compound; space group; theory; remark; formation energy [eV per atom]
Mn2ZrWO8; Cmmm, no. 65; PBEsol; not the ground state; -2.2
Ni3Pt5Pd6Al2; C2; r2SCAN; -; -0.3
YAu2Ga2; I4/mmm; HSE06; doubtful: it includes the strain energy of another functional's geometry; -0.6
CuPdAu7; P312, no. 149; LDA; doubtful: it includes the strain energy of another functional's geometry; 0.0